First-principles data

formula  space group  system  method  average volume per atom [Å³ per atom]
SnSi7  P3m1  biaxial ε_∥ = +3.6%, (0001) plane  DFT-r2SCAN  23.1